First-principles data

Task: estimate the PBEsol result for orthorhombic Pb3SSnTe3 in Pmm2, no. 25.
Answer: ΔE_f -0.37 eV/atom

Q: What does r2SCAN+D3(BJ) give for trigonal S2Se5TeTi4 in P3m1, no. 156?
A: The ΔE_f is -1.31 eV/atom.